Simulation summary

Compound & Case & Theory & Remark & Result \\
\hline
a free-standing (101) film of 2 cation layers cut from anatase (I41/amd) TiO2 & bare & one-shot HSE06 on r²SCAN+rVV10 orbitals and geometries & not checked against measurements; one-shot gaps come out too wide in this compound; the k-mesh can miss a band edge & electron affinity χ (two-surface average) 3.88 eV; calculated band gap (counting any surface states) 4.8 eV \\
Pca2_1 ZrO2 (010) slab in vacuum (3 cation layers) & polar axis [001], no adsorbates & one-shot HSE06 on r²SCAN+rVV10 orbitals and geometries & not checked against measurements; it may have no barrier to the lower form; only metastable; the k-mesh can miss a band edge & depth of the bulk conduction band minimum below the higher of the two surface vacuum levels 2.93 eV; electron affinity (EA) based on the bulk conduction band edge, on the side where the vacuum level is lower 2.61 eV \\
isolated slab with 5 metal-atom layers built from bulk P21/c Hf0.5Zr0.5O2 in the (-111) orientation & alternately stacked Hf and Zr planes, 2 F replacing one O at a coverage of 1 substitution(s) per 44 Å² cell on each face & r²SCAN+rVV10 & not checked against measurements; the k-mesh can miss a band edge & depth of the bulk conduction band minimum below the higher of the two surface vacuum levels 3.14 eV; electron affinity (EA) based on the bulk conduction band edge, on the side where the vacuum level is lower 3.06 eV \\
a free-standing (11-20) film of 6 cation layers cut from α (corundum, R-3c) Al2O3 & indexed on a 4.8 × 4.8 × 13.0 Å cell, with 2 HF taken up on each face per 36 Å² cell & r²SCAN+rVV10 & not checked against measurements; sensitive to the arrangement of H; the k-mesh can miss a band edge & electron affinity measured from the bulk EC to the mean of the two surface vacuum levels 0.88 eV \\
a free-standing (110) film of 8 cation layers cut from polar orthorhombic (Pca21) HfO2 & polar axis c, with 3 NH3 taken up on each face per 36 Å² cell & r²SCAN+rVV10 & not checked against measurements; some molecules are loosely bound and turn easily; sensitive to the arrangement of H; the k-mesh can miss a band edge & electron affinity measured from the bulk EC to the mean of the two surface vacuum levels 0.42 eV \\
unsupported (100) thin film of β-phase (C2/m) Ga2O3 with a thickness of 6 cation layers & 2×1 slab with HCl adsorbed on both sides, 2 per 35 Å² on each, indexed to a 12.2 × 3.0 × 5.8 Å cell & r²SCAN+rVV10 & not checked against measurements; sensitive to the arrangement of H; the k-mesh can miss a band edge & electron affinity measured from the bulk EC to the mean of the two surface vacuum levels 4.96 eV \\
substrate-free SnO2 film (tetragonal rutile, P42/mnm) with (100) orientation and 6 layers of cations & 2×1 supercell, 2 × (NH substituted for O) per 30 Å² cell on each surface & one-shot HSE06 on r²SCAN+rVV10 orbitals and geometries & not checked against measurements; sensitive to the arrangement of H; a one-shot gap may be too wide; the k-mesh can miss a band edge & EEA on the high-vacuum-level side of the film 4.87 eV; electron affinity χ at the face with the lower vacuum level 3.82 eV; calculated band gap (counting any surface states) 2.6 eV \\
free-standing (0001) film of 9 cation layers cut from layered hexagonal (P63/mmc) AlN & Miller indices referred to a 3.3 × 3.3 × 4.1 Å cell, clean surface & HSE06 on r²SCAN+rVV10 geometries & not checked against measurements; the k-mesh can miss a band edge & electron affinity measured from the bulk EC to the mean of the two surface vacuum levels 0.68 eV \\
free-standing rs-MgO(210) (bulk space group Fm-3m, thickness of 16 cation layers) & adsorbate-free & r²SCAN+rVV10 & not checked against measurements; the k-mesh can miss a band edge & electron affinity measured from the bulk EC to the mean of the two surface vacuum levels -0.14 eV \\